Calculated properties

Compound  Case  Method  Remark  Ru 3d5/2 binding energy shift relative to the substrate peak [eV]  ΔBE_initial(Ru 3d5/2) vs. substrate peak [eV]  Final-state term of ΔE_B(Ru 3d5/2) relative to the substrate peak [eV]
bare RuAl(110)  surface Ru atom (bonded to 6 Al and 4 Ru, and to Hf of the adsorbate; 0.1 Å below the adsorbate-free surface's top heavy atom) beside reacted HfCl4 (split into Cl3Hf (on Al and Ru) and Cl (on Al and Ru)), coverage 1.00 per nm²  r²SCAN ΔSCF on r²SCAN+rVV10 geometries  its lab check passed, but had no case like this; other products may be lower  0.16  0.06  0.10